Simulation summary

Ca5Pd2Si [I4/mcm]
functional: r²SCAN
first-neighbor distance r(Pd–Pd): 2.69 Å
nearest-neighbour bond length d(Ca–Pd): 3.00 Å
nearest-neighbour bond length d(Ca–Si): 3.23 Å